Calculated properties

Q: What does r²SCAN give for intermetallic RhCu4Al5 [#12] (+1.5% biaxial strain parallel to (010))?
A: The cell volume per atom is 14.2 Å^3/atom.